| formula | space group | system | method | remark | result |
|---|---|---|---|---|---|
| CH3–Si(111) with one CH3 on every atop site | - | band of the Si-C stretch of CH3 bonded to Si (9 modes per cell), 1.2 nm² cell | rev-vdW-DF2 | - | harmonic wavenumber (intensity-weighted mean) 659 cm-1 |
| monoclinic ZrO2 | P21/c | Ge on Zr's site next to Ta on Zr's site, charge 0, spin 1/2, about C1 symmetry, nucleus: Zr with 7 O at 2.05 to 2.28 Å, 3.65 Å from the atom with the most spin | PBEsol on HSE06 geometries | hardly checked against measurements for such a metal; this charge is never the stable one; the isotropic part is numerically unsure by about 3 MHz; the isotropic part lacks core polarization | isotropic ⁹¹Zr hyperfine coupling a -5.90 MHz |
| alpha-quartz SiO2 | P3_221, no. 154 | substitutional Tc impurity at the Si site, net spin 3 μB at charge -2 and 4 μB at charge -3, in a metastable form at charge -2 | HSE06 | an unsure charge correction; such barriers missed their lab check, and real ones can be far lower | classical capture barrier from the configuration-coordinate curves (electron capture at charge -2) 0.14 eV; Marcus capture barrier (electron capture at charge -2) 0.14 eV |
| GeS2 in non-crystalline form | - | reaction Ge-S + HCl → Ge-Cl + H-S of one molecule with one Ge-S bond, lowest found in a search over such bonds | r²SCAN+rVV10 | this method missed its lab check on reaction energies; a learned potential made the glass; includes a settling of the glass itself | reaction energy (from the free gas and the empty glass, negative if favourable) -1.24 eV |